Ti2HfTe6 (space group P-31m), -2% biaxial strain in the (0001) plane by rVV10 → average DOS within approximately ±0.2 eV of the Fermi level 0.505 states/eV per atom, average in-plane normal stress (+ tensile, − compressive) -1.670 GPa
Si4C3Ge (space group P-43m), at 1.5 GPa by MS1 → average DOS within approximately ±0.2 eV of the Fermi level 0.118 states/eV per atom